Computed values

Measurements on FeTlCs2F6 (Fm-3m) find a = 9.222 Å (cubic elpasolite). With PBE, we obtain for FeTlCs₂F₆ in Fm3̄m, #225 a lattice constant a of 9.383 Å, a density of 5.146 g/cm³, a mean distance to the nearest neighbour of 2.321 Å and a shortest distance between two atoms of 1.974 Å.
Calculations on nickel-site cobalt in NiPtFe₂ in Cmmm, #65 (dopant: Co, 25%) with PBE yield a lattice constant a of 5.222 Å, a lattice constant b of 7.371 Å, a lattice constant c of 2.652 Å, a mean distance from the doped site to its 12 nearest neighbours of 2.616 Å and a change in volume per atom of -0.037 %.
With PBE, we obtain for WGe2SiO8 in Immm a lattice constant a of 5.967 Å, a lattice constant b of 6.278 Å and a lattice constant c of 6.367 Å.
Calculations on MoTiSSe₃ in P3m1, #156 with PBE+D3(BJ) yield a lattice constant a of 3.316 Å and a lattice constant c of 12.37 Å.
Calculations on As substituting for S (next to 4 Hg) in MgHg2ZnS4 in Pmm2 (12.5% As) with PBEsol yield a lattice constant a of 3.974 Å, a lattice constant b of 3.983 Å, a lattice constant c of 11.79 Å, a mean distance from the doped site to its 4 nearest neighbours of 2.556 Å and a change in volume per atom of 1.097 %.
Calculations on Al8As7Sb in C2 with PBEsol yield a lattice constant a of 12.82 Å, a lattice constant b of 5.734 Å and a lattice constant c of 11.47 Å.
With PBEsol, we obtain for Ti2AgAl5 in P2 a lattice constant a of 4.931 Å, a lattice constant b of 5.580 Å, a lattice constant c of 4.938 Å and a β of the conventional cell of 108.3 °.
With PBEsol, we obtain for Cl substituting for O (site 2 of 2) in LiO in P-62m (1 in 18) a lattice constant a of 5.460 Å, a lattice constant c of 4.536 Å, a mean distance from the doped site to its nearest neighbour of 2.314 Å and a change in volume per atom of 21.21 %.
In the lab, PaC2 (I4/mmm) shows a = 3.61, c = 6.11 Å (tetragonal). With r2SCAN, we obtain for PaC2 in I4/mmm a lattice constant a of 3.623 Å, a lattice constant c of 6.095 Å, a density of 10.59 g/cm³, a mean distance to the nearest neighbour of 1.696 Å and a shortest distance between two atoms of 1.360 Å.
Calculations on Si substituting for Ga in AgGaNBr in R3m (1 in 7) with PBEsol yield a lattice constant a of 3.295 Å, a lattice constant c of 21.52 Å, a mean distance from the doped site to its 3 nearest neighbours of 1.784 Å and a change in volume per atom of -0.433 %.
Calculations on ZrCaS₃ in Pnma, #62 with PBEsol yield a lattice constant a of 8.170 Å, a lattice constant b of 3.695 Å and a lattice constant c of 13.87 Å.
Calculations on TaNb in Cmmm, #65 with PBEsol yield a lattice constant a of 3.272 Å, a lattice constant b of 4.648 Å, a lattice constant c of 4.629 Å, a density of 12.92 g/cm³, a mean distance to the nearest neighbour of 2.834 Å and a shortest distance between two atoms of 2.834 Å.